First-principles data

orthorhombic Ge1 P2 Sr5 (space group Pnma, No. 62) / DFT-r2SCAN / formation energy per atom: -0.99 eV atom⁻¹